crystal & case & functional & remark & result \\
\hline
D019 Mg₀.₂₅Cd₀.₇₅ & relaxed using the r2SCAN functional & PBEsol + Boltzmann transport with a constant mean free path & the same calculation in r2SCAN missed its lab check & initial slope dρ_H/dB of the ordinary Hall resistivity for B ∥ a at 295 K (negative if electron-like) 0.750 ×10⁻¹⁰ m³/C; ordinary weak-field Hall coefficient at 295 K with the field along the c axis (negative for electron-like carriers) 1.20 ×10⁻¹⁰ m³/C; ordinary Hall coefficient R0 in the weak-field limit at 295 K, averaged over directions (negative for electron-like carriers) 0.901 ×10⁻¹⁰ m³/C \\
elementary step HCOOH* → COOH* + H* on O-covered Mo(110) with 6.2 preadsorbed O atoms per nm² & 1.12 nm² of surface per periodic cell & harmonic transition-state theory on RPBE//rev-vdW-DF2 & the layer rearranges into a higher form than its reference, and a lower one may exist; the barrier may be too high, as the path starts above the reactants' lowest state & log₁₀ of the forward rate constant kf (s⁻¹) at 200 °C 11.6; log₁₀ of the forward rate constant kf (s⁻¹) at 300 °C 12.0; log₁₀ of the forward rate constant kf (s⁻¹) at 400 °C 12.2 \\